Simulation summary

Crystal  Case  Theory  Remark  Result
gaseous IrH(CH3O)Cl3  -  ωB97M-V//ωB97X-D3(BJ)  -  spin multiplicity M of the ground electronic state 3
gaseous MoCl(NCMe)2⁺  rearranged, cation of: bis(acetonitrile)chloromolybdenum  ωB97M-V//ωB97X-D3(BJ)  -  spin multiplicity of the lowest electronic state 5
gaseous PtMe3(NH2)⁻  anion of: amidotrimethylplatinum  ωB97M-V//ωB97X-D3(BJ)  -  spin multiplicity of the lowest electronic state 2
gaseous Ni(SiHCl2)(dmap)  dmap: 1-dimethylamino-2-propoxide  ωB97M-V//ωB97X-D3(BJ)  a ground state's spin is unsure  spin multiplicity M of the ground electronic state 3
gaseous MnCp(CO)(PH3)⁺  cation of: carbonyl(cyclopentadienyl)(phosphine)manganese  ωB97M-V//ωB97X-D3(BJ)  a ground state's spin is unsure  spin multiplicity of the lowest electronic state 6
gaseous IrO(EtCp)(CO)  -  ωB97M-V//ωB97X-D3(BJ)  -  spin multiplicity M of the ground electronic state 1
gaseous Rh(CH3CH2O)Cl2  -  ωB97M-V//ωB97X-D3(BJ)  -  spin multiplicity M of the ground electronic state 1
gaseous MnCp(CO)(SMe2)  name: carbonyl(cyclopentadienyl)(dimethyl sulfide)manganese  ωB97M-V//ωB97X-D3(BJ)  -  spin multiplicity of the lowest electronic state 3
gaseous Pt(MeCp)Me2(NH2)⁺  cation of: amidodimethyl(methylcyclopentadienyl)platinum  ωB97M-V//ωB97X-D3(BJ)  -  spin multiplicity of the lowest electronic state 2
gaseous Pt(CH3CH(CH3)O)F5  -  ωB97M-V//ωB97X-D3(BJ)  a species has a lower, rearranged form  spin multiplicity M of the ground electronic state 3
gaseous Ni(N(CH3)2)Cl  -  ωB97M-V//ωB97X-D3(BJ)  -  spin multiplicity M of the ground electronic state 3
gaseous VCl3(NHtBu)⁺  cation of: (tert-butylamido)trichlorovanadium  ωB97M-V//ωB97X-D3(BJ)  the ion is at best metastable  spin multiplicity of the lowest electronic state 1
gaseous PtF(acac)⁻  anion of: (acetylacetonato)fluoroplatinum  ωB97M-V//ωB97X-D3(BJ)  -  spin multiplicity of the lowest electronic state 2
gaseous Ni(OH)(iPr-amd)⁺  cation of: (N,N'-diisopropylacetamidinato)(hydroxo)nickel  ωB97M-V//ωB97X-D3(BJ)  a ground state's spin is unsure  spin multiplicity of the lowest electronic state 4
gaseous Co(CH3N(CH3)NH)(acac)  acac: acetylacetonate  ωB97M-V//ωB97X-D3(BJ)  a ground state's spin is unsure  spin multiplicity M of the ground electronic state 4